Q: What does DD-PBE0 on HSE06 geometries give for an interstitial Ti atom in gallium nitride (charge +1, spin 3/2, about C3v symmetry, nucleus: Ga with 4 N at 1.94 to 1.95 Å, 5.63 Å from the atom with the most spin, mean of 3 alike) (remark: the ground state is unsure; the isotropic part lacks core polarization)?
A: The isotropic hf interaction constant a of ⁶⁹Ga is 4.00 MHz and the dipolar hyperfine coupling T(⁶⁹Ga) (A∥ = A$_{iso}$ + 2T) is 0.14 MHz.

Task: estimate the HSE06 result for an O interstitial in β-gallium(III) oxide (charge -1, spin 1/2, about Ci symmetry, nucleus: Ga with 5 O at 1.86 to 2.00 Å, 2.0 Å from the atom with the most spin, mean of 2 alike) (remark: this charge is never the stable one; the isotropic part lacks core polarization).
Answer: isotropic hf interaction constant a of ⁶⁹Ga -81.0 MHz and dipolar hyperfine coupling T(⁶⁹Ga) (A∥ = A$_{iso}$ + 2T) -1.41 MHz

Q: What does r2SCAN on HSE06 geometries give for interstitial C in zinc-blende GaAs in F-43m (charge +1, spin 1/2, about C2v symmetry, nucleus: Ga with 1 C at 1.90 Å and 2 As at 2.36 Å, 1.9 Å from the atom with the most spin) (remark: the isotropic part lacks core polarization; in a test radical the isotropic part was over 25% off the all-electron value)?
A: The isotropic hf interaction constant a of ⁶⁹Ga is -107 MHz and the dipolar hyperfine coupling T(⁶⁹Ga) (A∥ = A$_{iso}$ + 2T) is -2.19 MHz.

Task: estimate the PBEsol on HSE06 geometries result for a Ga vacancy in gallium phosphide (charge -2, spin 1/2, about C3v symmetry, nucleus: Ga with 4 P at 2.33 to 2.40 Å, 5.8 Å from the atom with the most spin, mean of 3 alike) (remark: the isotropic part lacks core polarization).
Answer: isotropic hf interaction constant a of ⁶⁹Ga 27.6 MHz and dipolar hyperfine coupling T(⁶⁹Ga) (A∥ = A$_{iso}$ + 2T) 4.16 MHz

Q: What does r2SCAN on HSE06 geometries give for an interstitial F atom in IGZO in P2/m, No. 10 (Ga and Zn ordered in rows, charge 0, spin 1/2, about Cs symmetry, nucleus: Ga with 5 O at 1.90 to 2.00 Å, 2.0 Å from the atom with the most spin) (remark: the isotropic part lacks core polarization; in a test radical the isotropic part was over 25% off the all-electron value)?
A: The isotropic hf interaction constant a of ⁶⁹Ga is -101 MHz and the dipolar hyperfine coupling T(⁶⁹Ga) (A∥ = A$_{iso}$ + 2T) is -2.20 MHz.